DFT results

We ran DFT-PBE on titanium disilicide (space group Fm-3m, #225) and found that its density of states within about 0.2 eV of the Fermi level is 1.060 states/eV per atom, its mean Fermi velocity is 3.633 10⁵ m/s, its spin polarisation near the Fermi level is 19.39 % and its largest spin moment on one atom is 0.239 μB. We ran GFN1-xTB (tight binding) on GeSi13 (space group R3m, #160) (uniaxial [1-100] strain of -2%) and found that its energy relative to the unstrained cell is 3.417 meV/atom and its uniaxial stress, positive in tension is -2.470 GPa.